Relaxed structures from a DFT study of Ru on Ge's site in Ge4SeS3 (P-1)

They can include metastable forms and reference structures, such as a clean host or a free molecule. Learned potentials proposed many of the starting structures, and made any amorphous part.

A periodic cell (Ge31RuS24Se8, charge -1, atomic moments summing to 0.8 μB), relaxed in r2SCAN+rVV10 with forces of up to 0.12 eV/Å left:
64
Lattice="2.3529 -11.3034 -0.0003 -11.5463 -0.0593 -0.0006 -3.515 2.8268 -10.6645" pbc="T T T"
Ge -6.644 -7.201 -9.932
Ge -4.706 -4.823 -9.651
Ge -2.21 -1.848 -9.457
Ge -5.696 0.934 -9.478
Ge -12.479 -7.53 -9.431
Ge -8.006 -1.815 -9.416
Ge -11.489 1.077 -9.424
S -3.383 -7.884 -9.255
Ge -10.229 -4.689 -9.332
S -4.573 -2.352 -9.214
S -9.341 -7.884 -9.134
S -12.604 -5.109 -9.052
S -7.023 -4.896 -9.138
S -10.37 -2.254 -9.079
S -13.863 0.523 -9.117
S -8.078 0.596 -9.099
Se -6.357 -7.777 -7.293
S -4.015 -5.105 -7.308
S -10.93 0.606 -7.064
S -5.144 0.553 -7.096
S -9.755 -5.095 -6.988
Se -0.617 -7.866 -6.899
Ge -3.918 -7.446 -6.878
Se -7.496 -2.162 -6.926
Se -1.732 -2.193 -6.946
Ge -9.599 -7.545 -6.792
Ge -4.969 -1.858 -6.828
Ge -2.783 0.914 -6.76
Ge -8.566 1.065 -6.768
Ge -7.371 -4.713 -6.728
Ge -1.677 -4.733 -6.747
Ge -10.763 -1.791 -6.734
Ge -7.74 -6.714 -3.954
Ge -11.138 -3.897 -3.94
Ge -5.37 -3.779 -3.947
Ge -8.862 -1.048 -3.923
Ge -10.016 -9.476 -3.82
Se -5.207 -6.324 -3.802
Ge -3.154 -0.931 -3.793
Ge -3.844 -9.447 -3.696
S -7.595 -9.107 -3.673
Ge -1.887 -6.969 -3.699
Se -12.16 -0.716 -3.718
Se -10.95 -6.417 -3.635
S -8.758 -3.469 -3.648
S -3.011 -3.376 -3.643
Se -6.339 -0.686 -3.626
S -1.661 -9.157 -2.741
S -8.055 -6.279 -1.581
S -5.83 -3.489 -1.565
S -0.068 -3.469 -1.593
S -9.293 -0.634 -1.578
S -4.755 -9.069 -1.531
S -2.412 -6.178 -1.516
S 1.3 -9.15 -1.424
S -3.43 -0.701 -1.364
Ge -7.143 -9.508 -1.291
Ge -4.797 -6.627 -1.286
Ge -8.221 -3.874 -1.285
Ge -2.479 -3.776 -1.293
Ge -11.653 -1.11 -1.255
Ge -10.392 -6.865 -1.161
Ge -5.782 -1.094 -1.141
Ru -0.956 -9.742 -0.448

A periodic cell (Ge31RuS24Se8, charge +1, atomic moments summing to 0.8 μB), relaxed in r2SCAN+rVV10 with forces of up to 0.30 eV/Å left:
64
Lattice="2.3529 -11.3034 -0.0003 -11.5463 -0.0593 -0.0006 -3.515 2.8268 -10.6645" pbc="T T T"
Ge -1.127 -7.368 -9.457
Ge -6.832 -7.436 -9.362
Ge -8.062 -1.787 -9.443
Ge -2.221 -1.835 -9.43
Ge -11.443 0.992 -9.365
Ge -5.721 1.022 -9.371
Ge -4.605 -4.723 -9.346
Ge -10.325 -4.631 -9.337
S -9.19 -7.878 -9.065
S -4.62 -2.296 -9.143
S -10.433 -2.208 -9.082
S -13.852 0.563 -9.114
S -8.091 0.649 -9.08
S -3.444 -7.884 -9.043
S -12.749 -5.039 -9.044
S -6.978 -5.026 -8.993
S -5.138 0.562 -7.065
Se -0.552 -7.827 -6.993
S -4.036 -5.058 -7.009
S -9.838 -5.024 -6.98
S -10.957 0.601 -6.996
Se -6.345 -7.828 -6.888
Se -7.544 -2.144 -6.942
Se -1.788 -2.14 -6.887
Ge -2.744 0.936 -6.766
Ge -9.62 -7.43 -6.682
Ge -3.854 -7.448 -6.673
Ge -1.679 -4.659 -6.694
Ge -10.809 -1.799 -6.709
Ge -5.024 -1.847 -6.747
Ge -8.577 0.946 -6.702
Ge -7.47 -4.657 -6.624
Ge -4.128 -9.532 -4.218
Ge -1.84 -6.712 -4.158
Ge -11.101 -3.811 -3.969
Ge -8.893 -1.094 -3.973
S -1.759 -9.127 -3.874
Ge -7.669 -6.797 -3.88
Ge -5.284 -3.807 -3.865
Ge -9.944 -9.484 -3.819
Se -10.937 -6.343 -3.81
Ge -3.106 -1.01 -3.785
Se -6.382 -0.727 -3.796
Se -5.158 -6.355 -3.676
S -8.723 -3.492 -3.672
Se -12.175 -0.695 -3.606
S -7.555 -9.175 -3.442
S -2.932 -3.4 -3.429
S -4.22 -9.196 -1.756
S -2.189 -6.657 -1.685
Ru -1.639 -9.167 -1.627
S 0.761 -9.008 -1.569
S -8.131 -6.312 -1.557
S -5.831 -3.424 -1.551
S -9.212 -0.73 -1.551
S 0.056 -3.483 -1.545
S -3.669 -0.206 -1.528
Ge -4.563 -6.85 -1.26
Ge 1.017 -6.635 -1.283
Ge -8.218 -3.876 -1.295
Ge -5.961 -0.963 -1.263
Ge -6.782 -9.677 -1.16
Ge -2.227 -4.044 -1.114
Ge -11.602 -1.119 -1.124

A periodic cell (Ge71RuS54Se18), relaxed in r2SCAN+rVV10:
144
Lattice="6.8548 8.5378 -10.6638 6.9353 8.5062 10.6651 10.3842 -8.4173 -10.6642" pbc="T T T"
Se 17.81 0.809 -17.573
Ge 14.576 1.157 -17.4
Ge 13.04 4.781 -14.665
Ge 18.814 4.728 -14.619
Ge 14.48 -0.849 -14.357
Ge 16.483 1.622 -14.354
Se 13.177 2.254 -14.433
S 15.417 5.144 -14.372
S 21.198 5.133 -14.356
S 16.651 -0.566 -13.388
S 11.45 -3.387 -12.261
S 10.277 2.256 -12.28
S 12.566 5.083 -12.291
S 18.325 5.111 -12.275
S 13.593 -0.496 -12.176
S 15.951 2.414 -12.175
Ge 11.242 -0.956 -11.985
Ge 10.172 4.684 -12.003
Ge 15.906 4.813 -12.002
Ge 12.504 7.503 -11.952
Ge 13.561 1.947 -11.938
Ge 18.293 7.52 -11.946
Ge 15.205 -1.429 -9.682
Ge 17.211 1.005 -9.638
Ge 9.317 -1.677 -9.463
Ge 19.704 3.971 -9.476
Ge 10.501 -7.342 -9.414
Ge 12.872 -4.528 -9.421
Ge 11.599 1.161 -9.389
Ge 8.143 3.972 -9.409
Ge 13.871 4.033 -9.441
Ge 10.456 6.784 -9.36
Ge 16.226 6.807 -9.397
Ge 22.016 6.836 -9.381
S 12.863 -2.075 -9.233
S 17.323 3.43 -9.229
S 10.47 -4.916 -9.105
S 9.227 0.741 -9.079
S 14.901 0.86 -9.1
S 11.503 3.581 -9.086
S 8.072 6.387 -9.083
S 13.83 6.439 -9.073
S 19.627 6.404 -9.118
S 10.336 9.202 -9.077
S 16.134 9.213 -9.08
S 21.908 9.261 -9.11
S 16.8 6.3 -7.067
S 7.585 -4.965 -7.036
Se 9.877 -2.091 -6.999
S 6.372 0.697 -7.015
S 12.144 0.708 -7.036
Se 14.394 3.625 -6.963
S 5.207 6.345 -7.01
S 10.967 6.381 -7
Se 18.988 9.255 -6.953
Se 8.605 3.587 -6.919
Se 13.197 9.278 -6.939
Ge 12.395 -1.698 -6.829
Ge 16.932 3.888 -6.826
Ge 9.965 -4.621 -6.741
Ge 6.506 -1.714 -6.74
Ge 8.742 1.055 -6.707
Ge 14.491 1.11 -6.687
Ge 5.347 3.943 -6.715
Ge 11.111 3.981 -6.715
Ge 7.584 6.69 -6.718
Ge 13.339 6.749 -6.703
Ge 19.16 6.716 -6.75
Ge 9.941 9.623 -6.71
Ge 15.711 9.677 -6.727
Ge 8.438 -0.997 -3.995
Ge 14.202 -0.999 -3.981
Ge 10.805 1.886 -3.979
Ge 16.587 1.946 -3.982
Ge 13.046 4.664 -3.973
Ge 15.382 7.579 -3.996
Ge 17.604 10.362 -3.985
Ge 14.221 13.232 -3.995
Ge 5.017 1.923 -3.943
Ge 18.858 4.726 -3.937
Ge 11.802 10.32 -3.929
Se 5.183 -0.627 -3.772
Se 10.959 -0.643 -3.772
Se 16.725 -0.598 -3.807
Ge 7.223 4.783 -3.755
Se 15.559 5.049 -3.767
Ge 9.47 7.561 -3.756
Se 14.339 10.699 -3.765
S 13.179 2.256 -3.689
S 18.96 2.304 -3.677
Se 9.75 5.04 -3.694
S 17.743 7.953 -3.694
S 16.602 13.591 -3.698
S 7.361 2.347 -3.61
Se 4.055 5.016 -3.632
S 11.869 7.929 -3.608
Se 8.591 10.617 -3.623
S 2.263 -0.643 -1.621
S 8.028 -0.598 -1.625
S 13.822 -0.59 -1.621
S 4.535 2.161 -1.571
S 10.328 2.196 -1.606
S 16.099 2.23 -1.619
S 12.648 5.062 -1.602
S 14.896 7.901 -1.626
S 11.475 10.733 -1.561
S 13.739 13.549 -1.628
Ge 2.146 1.776 -1.319
Ge 7.941 1.813 -1.293
Ge 13.716 1.828 -1.33
Ge 10.283 4.607 -1.252
Ge 16.023 4.651 -1.279
S 6.92 5.026 -1.335
Ge 12.523 7.481 -1.292
S 9.161 7.807 -1.328
Ge 14.832 10.32 -1.283
Ge 11.35 13.155 -1.33
Ge 13.676 15.967 -1.31
Ge 4.559 4.57 -1.158
Ge 9.122 10.216 -1.148
Ru 6.996 7.256 -0.433
Ge 10.572 6.819 1.103
Ge 5.862 1.066 1.233
Ge 11.662 1.114 1.235
Ge 8.199 3.833 1.17
Ge 14 3.949 1.279
Ge 12.854 9.635 1.286
S 8.142 6.326 1.416
S 10.474 9.222 1.545
S 5.816 3.478 1.553
S 11.612 3.534 1.568
S 13.894 6.38 1.573
S 12.703 12.051 1.586
S 7.536 9.104 3.348
Se 5.242 6.391 3.439
S 2.973 3.498 3.621
S 8.724 3.533 3.577
Se 10.94 6.396 3.644
Se 9.765 12.032 3.694
Ge 7.687 6.771 3.792
Ge 5.343 3.874 3.895
Ge 11.09 3.879 3.917
Ge 9.881 9.499 3.869
Ge 9.608 7.463 6.676

A periodic cell (Ge71RuS54Se18, charge -2), relaxed in r2SCAN+rVV10:
144
Lattice="6.8548 8.5378 -10.6638 6.9353 8.5062 10.6651 10.3842 -8.4173 -10.6642" pbc="T T T"
Se 17.8 0.803 -17.543
Ge 14.526 1.152 -17.369
Ge 13.04 4.793 -14.658
Ge 18.817 4.754 -14.629
Ge 14.544 -0.837 -14.372
Ge 16.533 1.645 -14.375
Se 13.214 2.269 -14.418
S 21.199 5.159 -14.366
Se 14.424 -3.382 -14.289
S 15.404 5.171 -14.341
S 16.73 -0.536 -13.405
S 10.303 2.281 -12.286
S 12.562 5.109 -12.286
S 18.329 5.134 -12.27
S 11.428 -3.371 -12.249
S 13.634 -0.481 -12.188
S 15.987 2.433 -12.19
Ge 11.265 -0.935 -11.959
Ge 10.182 4.698 -12
Ge 15.918 4.821 -11.974
Ge 13.607 1.958 -11.905
Ge 12.494 7.53 -11.943
Ge 18.286 7.539 -11.934
Ge 15.328 -1.497 -10.094
Ge 17.144 0.905 -9.67
Ge 19.677 3.97 -9.475
Ge 10.446 -7.322 -9.369
Ge 12.679 -4.361 -9.385
Ge 8.151 3.975 -9.402
Ge 13.914 4.001 -9.406
Ge 10.458 6.81 -9.352
Ge 16.227 6.811 -9.385
Ge 22.003 6.837 -9.366
Ge 9.374 -1.737 -9.346
Ge 11.645 1.114 -9.344
S 14.861 0.904 -9.17
S 17.333 3.454 -9.23
S 12.366 -2.048 -9.11
S 9.265 0.705 -9.069
S 11.537 3.561 -9.09
S 8.072 6.394 -9.07
S 13.844 6.435 -9.072
S 19.623 6.421 -9.11
S 10.318 9.222 -9.071
S 16.114 9.221 -9.077
S 21.868 9.252 -9.082
S 10.312 -4.935 -9.029
Se 15.553 -2.008 -7.262
S 16.797 6.307 -7.056
S 7.473 -4.98 -6.989
S 6.388 0.688 -7.008
S 12.136 0.728 -7.003
S 5.211 6.334 -7.001
S 10.983 6.384 -7.002
Se 8.618 3.579 -6.92
Se 14.403 3.613 -6.939
Ge 16.942 3.879 -6.854
Se 18.957 9.25 -6.932
Se 13.191 9.282 -6.942
Se 9.681 -2.073 -6.838
Ge 12.251 -1.718 -6.806
Ge 14.526 1.047 -6.792
Ge 9.834 -4.608 -6.658
Ge 6.489 -1.738 -6.74
Ge 8.764 1.039 -6.715
Ge 5.342 3.929 -6.707
Ge 11.132 3.976 -6.737
Ge 7.592 6.686 -6.704
Ge 19.151 6.713 -6.745
Ge 13.359 6.753 -6.71
Ge 9.925 9.699 -6.708
Ge 15.689 9.696 -6.723
Ge 8.419 -0.97 -3.98
Ge 14.201 -0.979 -4.016
Ge 10.782 1.922 -3.967
Ge 16.57 1.977 -3.975
Ge 13.016 4.694 -3.956
Ge 15.413 7.614 -3.984
Ge 11.895 10.341 -3.979
Ge 17.653 10.366 -3.985
Ge 14.233 13.273 -4.008
Ge 5.007 1.939 -3.94
Ge 18.846 4.754 -3.933
Ge 9.638 7.611 -3.855
Se 5.167 -0.611 -3.766
Se 16.716 -0.566 -3.804
Se 15.531 5.078 -3.751
Se 14.405 10.747 -3.786
Se 10.937 -0.605 -3.747
S 13.156 2.286 -3.674
S 18.944 2.333 -3.667
Ge 7.195 4.824 -3.719
Se 9.741 5.066 -3.708
S 12.061 7.934 -3.717
S 17.794 7.962 -3.673
S 16.603 13.633 -3.696
S 7.348 2.37 -3.618
Se 8.624 10.657 -3.645
S 2.243 -0.614 -1.61
S 8.01 -0.564 -1.61
S 13.805 -0.565 -1.634
S 4.528 2.157 -1.566
S 10.289 2.236 -1.602
S 16.068 2.263 -1.611
S 12.619 5.115 -1.596
S 14.925 7.932 -1.632
S 11.561 10.771 -1.607
S 13.743 13.593 -1.635
S 9.43 7.84 -1.495
Ge 2.132 1.805 -1.299
Ge 13.686 1.849 -1.323
Ge 7.902 1.86 -1.292
Ge 10.249 4.664 -1.261
Ge 15.992 4.688 -1.265
S 6.891 5.039 -1.325
Ge 12.489 7.554 -1.347
Ge 14.861 10.332 -1.293
Ge 11.366 13.164 -1.344
Ge 13.655 16.001 -1.308
Ge 9.212 10.168 -1.176
Ge 4.504 4.568 -1.118
Ru 7.091 7.33 -0.438
Ge 5.842 1.102 1.236
Ge 8.155 3.865 1.157
Ge 10.579 6.785 1.171
Ge 11.628 1.131 1.252
Ge 13.941 3.968 1.313
Ge 12.859 9.62 1.3
S 8.165 6.356 1.407
S 10.478 9.208 1.546
S 5.779 3.494 1.552
S 11.551 3.544 1.587
S 13.853 6.37 1.593
S 12.712 12.048 1.595
S 7.502 9.094 3.339
S 8.675 3.547 3.575
S 2.907 3.558 3.632
Se 10.888 6.404 3.688
Se 9.764 12.025 3.697
Ge 7.584 6.763 3.813
Ge 11.03 3.888 3.936
Ge 5.283 3.967 3.912
Ge 9.84 9.482 3.86
Ge 9.591 7.501 6.682

A periodic cell (Ge71RuS54Se18, charge -1, atomic moments summing to 0.8 μB), relaxed in r2SCAN+rVV10:
144
Lattice="6.8548 8.5378 -10.6638 6.9353 8.5062 10.6651 10.3842 -8.4173 -10.6642" pbc="T T T"
Se 17.793 0.807 -17.557
Ge 14.537 1.158 -17.378
Ge 13.038 4.79 -14.656
Ge 18.808 4.752 -14.624
Ge 16.514 1.635 -14.371
Se 13.196 2.264 -14.417
S 15.407 5.162 -14.351
S 21.19 5.162 -14.366
Se 14.427 -3.389 -14.269
Ge 14.516 -0.843 -14.35
S 16.703 -0.552 -13.404
S 11.434 -3.377 -12.251
S 10.287 2.275 -12.279
S 12.558 5.1 -12.284
S 18.322 5.132 -12.272
S 13.612 -0.491 -12.168
S 15.971 2.421 -12.186
Ge 11.246 -0.947 -11.952
Ge 10.171 4.696 -11.997
Ge 15.912 4.814 -11.984
Ge 13.587 1.957 -11.912
Ge 12.495 7.518 -11.942
Ge 18.283 7.538 -11.94
Ge 15.287 -1.411 -9.938
Ge 17.2 0.972 -9.667
Ge 19.696 3.972 -9.473
Ge 10.461 -7.327 -9.387
Ge 12.739 -4.418 -9.399
Ge 9.327 -1.709 -9.386
Ge 11.618 1.139 -9.358
Ge 8.142 3.976 -9.397
Ge 13.884 4.023 -9.423
Ge 10.447 6.8 -9.351
Ge 16.217 6.81 -9.389
Ge 21.999 6.838 -9.368
S 12.556 -2.069 -9.16
S 14.894 0.889 -9.154
S 17.333 3.445 -9.231
S 10.359 -4.927 -9.063
S 9.242 0.723 -9.067
S 11.516 3.575 -9.083
S 8.063 6.392 -9.069
S 13.828 6.439 -9.067
S 19.616 6.411 -9.11
S 10.32 9.212 -9.073
S 16.112 9.221 -9.078
S 21.876 9.259 -9.088
Se 15.574 -2.012 -7.315
S 16.786 6.3 -7.06
S 7.51 -4.97 -7.009
S 6.378 0.695 -7.004
S 12.14 0.706 -7.022
Se 14.396 3.605 -6.956
S 5.198 6.343 -6.998
S 10.965 6.38 -6.997
Se 9.747 -2.08 -6.899
Se 8.608 3.589 -6.912
Se 13.183 9.28 -6.937
Se 18.957 9.257 -6.943
Ge 12.303 -1.731 -6.833
Ge 14.509 1.06 -6.755
Ge 16.93 3.879 -6.841
Ge 9.882 -4.614 -6.696
Ge 6.491 -1.722 -6.73
Ge 8.751 1.053 -6.705
Ge 5.339 3.94 -6.709
Ge 11.119 3.977 -6.718
Ge 7.577 6.691 -6.704
Ge 19.141 6.718 -6.746
Ge 13.338 6.752 -6.698
Ge 9.924 9.66 -6.711
Ge 15.69 9.684 -6.723
Ge 8.417 -0.977 -3.986
Ge 14.186 -0.974 -3.998
Ge 10.787 1.91 -3.97
Ge 16.569 1.969 -3.978
Ge 13.028 4.686 -3.965
Ge 15.401 7.602 -3.985
Ge 11.853 10.344 -3.957
Ge 17.63 10.366 -3.979
Ge 14.222 13.261 -4.003
Ge 5.002 1.943 -3.929
Ge 18.847 4.745 -3.932
Se 5.16 -0.605 -3.759
Se 10.936 -0.62 -3.756
Se 16.708 -0.574 -3.808
Se 15.542 5.07 -3.758
Ge 9.557 7.602 -3.795
Se 14.375 10.732 -3.773
S 13.161 2.278 -3.678
S 18.942 2.326 -3.666
Ge 7.208 4.806 -3.743
Se 9.741 5.063 -3.699
S 11.969 7.946 -3.668
S 17.77 7.961 -3.673
S 16.595 13.619 -3.692
S 7.347 2.361 -3.612
Se 8.61 10.647 -3.636
S 2.241 -0.619 -1.611
S 8.014 -0.58 -1.613
S 13.806 -0.568 -1.625
S 4.513 2.179 -1.553
S 10.3 2.225 -1.602
S 16.074 2.253 -1.613
S 12.629 5.096 -1.6
S 14.905 7.922 -1.626
S 11.52 10.765 -1.587
S 13.734 13.58 -1.632
S 9.316 7.853 -1.411
Ge 2.119 1.803 -1.297
Ge 7.912 1.841 -1.291
Ge 13.692 1.847 -1.323
Ge 10.259 4.646 -1.255
Ge 16 4.677 -1.27
S 6.911 5.032 -1.335
Ge 12.504 7.529 -1.322
Ge 14.846 10.333 -1.285
Ge 11.352 13.172 -1.343
Ge 13.655 15.993 -1.311
Ge 9.174 10.211 -1.166
Ge 4.55 4.581 -1.117
Ru 7.062 7.29 -0.457
Ge 5.846 1.077 1.238
Ge 11.633 1.125 1.239
Ge 8.181 3.845 1.168
Ge 10.583 6.8 1.15
Ge 13.96 3.962 1.297
Ge 12.856 9.628 1.299
S 8.161 6.34 1.398
S 5.801 3.478 1.549
S 11.57 3.545 1.579
S 13.862 6.38 1.589
S 10.478 9.214 1.553
S 12.704 12.05 1.595
S 7.518 9.101 3.334
S 2.929 3.522 3.622
S 8.693 3.539 3.578
Se 10.907 6.402 3.673
Se 9.758 12.03 3.701
Ge 7.612 6.765 3.78
Ge 5.296 3.938 3.886
Ge 11.054 3.882 3.931
Ge 9.857 9.49 3.869
Ge 9.588 7.489 6.686

A periodic cell (Ge31RuS24Se8), relaxed in HSE06:
64
Lattice="2.3529 -11.3034 -0.0003 -11.5463 -0.0593 -0.0006 -3.515 2.8268 -10.6645" pbc="T T T"
Ge -6.724 -7.211 -9.668
Ge -12.541 -7.444 -9.58
Ge -4.715 -4.765 -9.634
Ge -13.737 -1.896 -9.485
Ge -8.044 -1.787 -9.463
Ge -11.368 0.978 -9.455
Ge -5.691 0.959 -9.537
Ge -10.273 -4.625 -9.393
S -3.402 -7.863 -9.261
S -9.026 -7.868 -9.247
S -4.585 -2.364 -9.246
S -13.769 0.549 -9.171
S -12.636 -5.045 -9.1
S -7.025 -4.919 -9.105
S -10.404 -2.214 -9.095
S -8.076 0.618 -9.135
S -4.018 -5.079 -7.344
Se -6.291 -7.777 -7.228
S -5.094 0.57 -7.182
Se -0.497 -7.838 -7.071
S -9.771 -5.071 -7.052
S -10.903 0.62 -7.087
Se -1.763 -2.155 -6.974
Se -7.518 -2.123 -6.977
Ge -3.829 -7.409 -6.89
Ge -4.976 -1.831 -6.859
Ge -9.528 -7.48 -6.85
Ge -1.685 -4.69 -6.792
Ge -2.728 0.942 -6.843
Ge -8.538 1.008 -6.803
Ge -7.424 -4.646 -6.693
Ge -10.789 -1.781 -6.742
Ge -7.789 -6.725 -3.928
Ge -11.135 -3.923 -3.933
Ge -5.38 -3.791 -3.938
Ge -8.846 -1.074 -3.935
Ge -10.119 -9.522 -3.754
Se -5.251 -6.34 -3.8
Ge -3.141 -0.929 -3.778
Ge -3.877 -9.453 -3.703
Ge -1.919 -6.992 -3.693
S -8.758 -3.492 -3.662
Se -12.143 -0.747 -3.727
Se -6.313 -0.7 -3.657
S -7.73 -9.111 -3.613
Se -10.969 -6.463 -3.648
S -3.025 -3.361 -3.626
S -1.735 -9.156 -2.714
S -8.107 -6.308 -1.573
S -5.839 -3.505 -1.582
S -0.067 -3.486 -1.6
S -9.276 -0.66 -1.6
S -4.792 -9.08 -1.549
S -2.443 -6.18 -1.526
S -3.418 -0.661 -1.361
Ge -7.128 -9.544 -1.296
S 1.123 -9.201 -1.34
Ge -4.825 -6.641 -1.313
Ge -8.23 -3.891 -1.32
Ge -2.486 -3.788 -1.312
Ge -11.628 -1.137 -1.281
Ge 1.09 -6.801 -1.176
Ge -5.771 -1.09 -1.191
Ru -1.023 -9.754 -0.444

A periodic cell (Ge31RuS24Se8, charge -1, net moment 1 μB), relaxed in HSE06:
64
Lattice="2.3529 -11.3034 -0.0003 -11.5463 -0.0593 -0.0006 -3.515 2.8268 -10.6645" pbc="T T T"
Ge -6.647 -7.191 -9.918
Ge -4.715 -4.819 -9.641
Ge -2.21 -1.841 -9.451
Ge -5.706 0.952 -9.496
Ge -12.489 -7.518 -9.442
Ge -8.019 -1.811 -9.423
Ge -11.5 1.082 -9.421
Ge -10.234 -4.678 -9.337
S -3.384 -7.875 -9.241
S -4.573 -2.382 -9.229
S -9.333 -7.876 -9.141
S -12.601 -5.098 -9.061
S -7.027 -4.896 -9.138
S -10.378 -2.253 -9.075
S -13.869 0.526 -9.123
S -8.085 0.595 -9.112
Se -6.36 -7.772 -7.32
S -4.023 -5.106 -7.333
S -5.151 0.541 -7.135
S -10.944 0.614 -7.076
S -9.763 -5.095 -7.005
Se -0.624 -7.861 -6.93
Ge -3.92 -7.442 -6.878
Se -7.513 -2.166 -6.945
Se -1.754 -2.182 -6.949
Ge -9.614 -7.536 -6.811
Ge -1.687 -4.724 -6.772
Ge -4.986 -1.862 -6.849
Ge -2.799 0.915 -6.787
Ge -8.587 1.061 -6.792
Ge -7.393 -4.716 -6.736
Ge -10.782 -1.778 -6.74
Ge -7.72 -6.723 -3.943
Ge -11.12 -3.903 -3.919
Ge -5.357 -3.785 -3.927
Ge -8.848 -1.055 -3.913
Ge -10.013 -9.483 -3.782
Se -5.197 -6.326 -3.786
Ge -3.828 -9.443 -3.673
Ge -1.874 -6.987 -3.687
Ge -3.141 -0.917 -3.746
Se -12.145 -0.725 -3.709
S -7.604 -9.111 -3.636
Se -10.935 -6.435 -3.639
S -8.749 -3.47 -3.637
S -3.01 -3.355 -3.613
Se -6.315 -0.69 -3.629
S -1.663 -9.154 -2.713
S -8.043 -6.288 -1.583
S -5.82 -3.499 -1.564
S -0.065 -3.466 -1.587
S -9.291 -0.64 -1.574
S -4.753 -9.067 -1.522
S -2.408 -6.178 -1.516
S 1.293 -9.165 -1.407
Ge -7.136 -9.515 -1.279
Ge -4.784 -6.63 -1.283
Ge -8.21 -3.886 -1.294
Ge -2.476 -3.782 -1.291
Ge -11.644 -1.112 -1.259
S -3.42 -0.675 -1.34
Ge -10.38 -6.878 -1.176
Ge -5.767 -1.103 -1.16
Ru -0.95 -9.741 -0.441

A periodic cell (Ge31RuS24Se8, charge -2), relaxed in HSE06 with forces of up to 0.10 eV/Å left:
64
Lattice="2.3529 -11.3034 -0.0003 -11.5463 -0.0593 -0.0006 -3.515 2.8268 -10.6645" pbc="T T T"
Ge -6.597 -7.268 -10.096
Ge -4.767 -4.9 -9.635
Ge -5.733 0.975 -9.488
Ge -12.461 -7.57 -9.373
Ge -7.995 -1.82 -9.399
Ge -2.236 -1.85 -9.447
Ge -11.549 1.145 -9.387
Ge -10.211 -4.712 -9.317
S -3.392 -7.871 -9.217
S -7.056 -4.884 -9.157
S -4.575 -2.393 -9.218
S -9.527 -7.861 -9.056
S -12.585 -5.136 -9.059
S -10.357 -2.271 -9.079
S -13.903 0.509 -9.108
S -8.102 0.594 -9.094
Se -6.394 -7.772 -7.277
S -4.04 -5.124 -7.322
S -5.174 0.536 -7.128
S -10.961 0.613 -7.058
S -9.772 -5.088 -6.982
Se -1.746 -2.201 -6.954
Se -7.51 -2.171 -6.924
Ge -4.988 -1.868 -6.858
Se -0.701 -7.87 -6.846
Ge -9.678 -7.539 -6.757
Ge -3.964 -7.462 -6.85
Ge -7.378 -4.741 -6.786
Ge -1.697 -4.748 -6.785
Ge -10.777 -1.78 -6.753
Ge -2.834 0.904 -6.771
Ge -8.599 1.089 -6.768
Ge -7.673 -6.723 -3.986
Ge -5.336 -3.772 -3.95
Ge -11.107 -3.895 -3.909
Ge -8.856 -1.038 -3.907
Ge -9.938 -9.473 -3.837
Se -5.163 -6.308 -3.81
Ge -3.789 -9.42 -3.694
S -7.515 -9.118 -3.684
Ge -1.857 -6.968 -3.688
Ge -3.153 -0.885 -3.715
Se -12.151 -0.717 -3.709
Se -6.324 -0.671 -3.663
Se -10.919 -6.424 -3.638
S -8.739 -3.455 -3.621
S -2.998 -3.33 -3.619
S -1.624 -9.128 -2.708
S -4.727 -9.041 -1.556
S -8.006 -6.291 -1.614
S -5.784 -3.523 -1.586
S -0.066 -3.448 -1.583
S -9.302 -0.612 -1.565
S 1.406 -9.176 -1.486
S -2.4 -6.159 -1.519
Ge -7.146 -9.474 -1.315
Ge -4.773 -6.618 -1.292
Ge -8.171 -3.903 -1.289
Ge -2.48 -3.766 -1.292
Ge -11.654 -1.089 -1.251
S -3.453 -0.667 -1.325
Ge -10.343 -6.917 -1.179
Ge -5.819 -1.129 -1.182
Ru -0.924 -9.705 -0.414

A periodic cell (Ge31RuS24Se8, charge +1, net moment 1 μB), relaxed in HSE06:
64
Lattice="2.3529 -11.3034 -0.0003 -11.5463 -0.0593 -0.0006 -3.515 2.8268 -10.6645" pbc="T T T"
Ge -6.839 -7.418 -9.361
Ge -1.13 -7.353 -9.439
Ge -8.076 -1.783 -9.42
Ge -2.233 -1.814 -9.421
Ge -11.451 0.997 -9.369
Ge -5.736 1.031 -9.363
Ge -4.604 -4.708 -9.342
Ge -10.327 -4.621 -9.328
S -9.19 -7.872 -9.065
S -4.624 -2.29 -9.13
S -10.443 -2.206 -9.07
S -13.856 0.576 -9.114
S -8.103 0.651 -9.077
S -3.442 -7.881 -9.042
S -12.743 -5.028 -9.036
S -6.978 -5.013 -8.982
S -5.148 0.578 -7.071
Se -0.56 -7.812 -6.984
S -9.836 -5.019 -6.983
S -4.03 -5.044 -7.024
S -10.962 0.607 -7.012
Se -6.349 -7.826 -6.9
Se -7.562 -2.138 -6.928
Se -1.791 -2.128 -6.897
Ge -2.76 0.95 -6.779
Ge -9.622 -7.42 -6.693
Ge -3.856 -7.433 -6.687
Ge -1.676 -4.648 -6.698
Ge -10.816 -1.787 -6.709
Ge -5.039 -1.822 -6.747
Ge -8.591 0.948 -6.716
Ge -7.473 -4.655 -6.627
Ge -4.142 -9.54 -4.189
Ge -1.828 -6.728 -4.119
Ge -11.091 -3.821 -3.96
Ge -8.885 -1.111 -3.972
S -1.769 -9.149 -3.873
Ge -7.657 -6.807 -3.875
Ge -5.271 -3.824 -3.853
Ge -9.948 -9.483 -3.816
Se -10.923 -6.352 -3.802
Ge -3.108 -1.02 -3.785
Se -6.378 -0.733 -3.792
Se -5.138 -6.375 -3.682
S -8.723 -3.5 -3.65
Se -12.167 -0.703 -3.62
S -7.555 -9.185 -3.442
S -2.921 -3.415 -3.43
S -4.204 -9.215 -1.748
Ru -1.63 -9.172 -1.658
S -2.166 -6.684 -1.673
S 0.751 -9.013 -1.583
S -8.13 -6.318 -1.561
S -5.83 -3.426 -1.551
S -9.208 -0.732 -1.561
S 0.052 -3.492 -1.546
S -3.682 -0.191 -1.546
Ge -4.538 -6.869 -1.266
Ge 1.02 -6.654 -1.283
Ge -8.205 -3.891 -1.287
Ge -5.947 -0.97 -1.269
Ge -6.781 -9.687 -1.179
Ge -11.589 -1.128 -1.152
Ge -2.226 -4.042 -1.138
